Calculated properties

r2SCAN with HSE06 band edges gives interstitial As in ZrSiO4 (I41/amd) (with the pure elements as reservoirs) (remark: a lower state may be missing; an unsure finite-size correction; the guest may have taken a host atom's site; not checked against measurements) a formation energy with the Fermi level at midgap of 6.74 eV and an energetically most favorable charge state, Fermi level halfway between VBM and CBM of 3 e.
r2SCAN with HSE06 band edges gives Re substituting for Ga in Al3GaP4 (P-43m) (an ordered alloy, with the pure elements as reservoirs) (remark: not checked against measurements) a formation energy with the Fermi level at midgap of 3.09 eV and an energetically most favorable charge state, Fermi level halfway between VBM and CBM of 0.00 e.
r2SCAN with HSE06 band edges gives Rh substituting for Zn in zinc-blende ZnSe (F-43m) (with the pure elements as reservoirs) (remark: not checked against measurements) a formation energy with the Fermi level at midgap of 2.43 eV and an energetically most favorable charge state, Fermi level halfway between VBM and CBM of 0.00 e.
rev-vdW-DF2 with HSE06 band edges predicts that Ca substituting for Ga in Al7GaN8 (Cm) (an ordered alloy, with the pure elements as reservoirs) (remark: not converged with the cell's size; not checked against measurements) has a formation energy with the Fermi level at midgap of 1.17 eV and an energetically most favorable charge state, Fermi level halfway between VBM and CBM of -1 e.
HSE06 gives an interstitial Li atom in cubic zinc sulfide (with the pure elements as reservoirs) (remark: a lower state may be missing; not checked against measurements) a formation energy with the Fermi level at midgap of -0.76 eV, an energetically most favorable charge state, Fermi level halfway between VBM and CBM of 1 e and a defect formation energy at the valence band maximum (q = +1) of -2.44 eV.
HSE06 predicts that Re substituting for Dy in dysprosium oxide (Dy2O3) (Ia-3) (on the 8a site with 6 O neighbours at a mean 2.28 Å, with the pure elements as reservoirs) (remark: a hybrid suits this metal reservoir poorly; the guest's 4f shell is frozen; not checked against measurements) has a formation energy with the Fermi level at midgap of 5.92 eV, an energetically most favorable charge state, Fermi level halfway between VBM and CBM of 1 e, a defect formation energy at the valence band maximum (q = +4) of -1.92 eV, a defect formation energy at the valence band maximum (q = +3) of -0.92 eV, a defect formation energy at the valence band maximum (q = +2) of 0.84 eV and a defect formation energy at the valence band maximum (q = +1) of 3.19 eV.
HSE06 gives Ru substituting for Al in Al4Sb3As (P-43m) (an ordered alloy, with the pure elements as reservoirs) (remark: a hybrid suits this metal reservoir poorly; not checked against measurements) a formation energy with the Fermi level at midgap of 2.13 eV, an energetically most favorable charge state, Fermi level halfway between VBM and CBM of 0.00 e, a defect formation energy at the valence band maximum (q = +1) of 1.73 eV, a defect formation energy at the valence band maximum (q = 0) of 2.13 eV and a defect formation energy at the valence band maximum (q = -1) of 3.20 eV.
rev-vdW-DF2 with HSE06 band edges gives Ti substituting for Bi in BiSbTe3 (P2/m) (an ordered alloy, with the pure elements as reservoirs) (remark: an unsure finite-size correction; not checked against measurements) a formation energy with the Fermi level at midgap of -0.90 eV and an energetically most favorable charge state, Fermi level halfway between VBM and CBM of 1 e.
r2SCAN with HSE06 band edges gives Rh substituting for Nb in B-niobium pentoxide (C2/c) (with the pure elements as reservoirs) (remark: not checked against measurements) a formation energy with the Fermi level at midgap of 8.62 eV and an energetically most favorable charge state, Fermi level halfway between VBM and CBM of -1 e.
rev-vdW-DF2 with HSE06 band edges predicts that Ge substituting for Al in AlGaSb2 (P-4m2) (an ordered alloy, with the pure elements as reservoirs) (remark: not checked against measurements) has a formation energy with the Fermi level at midgap of 0.86 eV and an energetically most favorable charge state, Fermi level halfway between VBM and CBM of 1 e.
rev-vdW-DF2 with HSE06 band edges gives Br substituting for As in CuAu-ordered AlGaAs2 (P-4m2) (an ordered alloy, with the pure elements as reservoirs) (remark: not checked against measurements) a formation energy with the Fermi level at midgap of 1.27 eV and an energetically most favorable charge state, Fermi level halfway between VBM and CBM of 2 e.
rev-vdW-DF2 with HSE06 band edges predicts that Hf substituting for Cd in zinc-blende cadmium telluride (F-43m) (with the pure elements as reservoirs) (remark: not checked against measurements) has a formation energy with the Fermi level at midgap of 0.41 eV and an energetically most favorable charge state, Fermi level halfway between VBM and CBM of 2 e.